## hexagonal K5AgP2 (potassium silver phosphide) (P6_3/mmc)
r2SCAN+rVV10 results
mean Bader basin volume (K): 24.9 Å³
mean Bader basin volume (Ag): 33.2 Å³
mean Bader basin volume (P): 48.7 Å³

## tetragonal Ca-Mg-Zn-Al compound Ca2Mg5Zn2Al (P4/mbm)
r2SCAN meta-GGA results
mean Bader basin volume (Ca): 15.8 Å³
mean Bader basin volume (Mg): 14.8 Å³
mean Bader basin volume (Zn): 39.8 Å³
mean Bader basin volume (Al): 45.2 Å³